First-principles data

Ta replacing Al in corundum (alumina) (charge -3, spin 1/2, about C1 symmetry, nucleus: Ta with 6 O at 2.10 to 2.24 Å, part of the defect and with the most spin) was studied in DD-PBE0 on HSE06 geometries (remark: transition-metal guests' couplings missed their lab check; this charge is never the stable one; much of the isotropic part may be the PAW potential's error; the PAW potential made test molecules' isotropic parts too large; the orbital term is left out, and may be large; the isotropic part lacks core polarization), where its Fermi contact term of the ¹⁸¹Ta hyperfine coupling equals -302 MHz. Within DD-PBE0 on HSE06 geometries, C on O's site next to Ta on Hf's site in monoclinic HfO2 in P21/c (charge 0, spin 1/2, on the O site with 4 Hf at a mean 2.20 Å, about C1 symmetry, nucleus: Ta with 6 O at 1.96 to 2.26 Å and 1 C at 2.03 Å, part of the defect, 2.03 Å from the atom with the most spin) (remark: transition-metal guests' couplings missed their lab check; this charge is never the stable one; the PAW potential made test molecules' isotropic parts too large; the isotropic part lacks core polarization) is found to have a Fermi contact term of the ¹⁸¹Ta hyperfine coupling of -65.4 MHz. Ta replacing Zr next to Sc replacing Zr in baddeleyite (zirconia) (charge +1, spin 1/2, about C1 symmetry, nucleus: Ta with 7 O at 1.94 to 2.22 Å, part of the defect, 4.83 Å from the atom with the most spin) was studied in DD-PBE0 on HSE06 geometries (remark: transition-metal guests' couplings missed their lab check; the PAW potential made test molecules' isotropic parts too large; the isotropic part lacks core polarization), where its Fermi contact term of the ¹⁸¹Ta hyperfine coupling equals -0.83 MHz. Ta replacing Al in AlN (aluminum nitride) (charge 0, spin 1, about C3v symmetry, nucleus: Ta with 5 N at 2.04 to 2.65 Å, part of the defect and with the most spin) was studied in PBEsol on HSE06 geometries (remark: transition-metal guests' couplings missed their lab check; much of the isotropic part may be the PAW potential's error; the PAW potential made test molecules' isotropic parts too large; the orbital term is left out, and may be large; the isotropic part lacks core polarization), where its Fermi contact term of the ¹⁸¹Ta hyperfine coupling equals -195 MHz.